Simulation summary

trigonal Al$_{3}$PAsSb in P3m1, #156
functional: PBE+D3
lowest Γ-point phonon frequency excluding acoustic modes (imaginary reported as negative): 54.93 1/cm

hcp magnesium in P6$_{3}$/mmc, #194
functional: DFT-PBE
remark: doubtful
density of electronic states g(E) within roughly 0.2 eV on either side of the Fermi level: 0.382 states/eV per atom